Crystal & Space group & Theory & Average Bader charge of Cu [e] & Average Bader charge of In [e] & Average Bader charge of Ga [e] & Average Bader charge of Te [e] & Average Bader charge of Se [e] \\
\hline
GaInCu2Te2Se2 & C2, monoclinic & r²SCAN+rVV10 & 0.32 & 0.95 & 0.86 & -0.47 & -0.75 \\